Simulation summary

Crystal & Symmetry & Functional & Result \\
\hline
TaW₄H & Cmcm & r2SCAN+D4 & crystallographic density Dx 18.15 g/cm^3; E_hull (compound itself excluded from the hull) 173 meV/atom; electronic density of states at the Fermi level N(EF) 0.33 per eV per atom \\
LiTi₂Te₄ & P3̄m1 & r2SCAN+rVV10 & crystallographic density Dx 5.78 g/cm^3; E_hull (compound itself excluded from the hull) 13 meV/atom; E_coh 3.98 eV per atom; electronic density of states at the Fermi level N(EF) 0.54 per eV per atom \\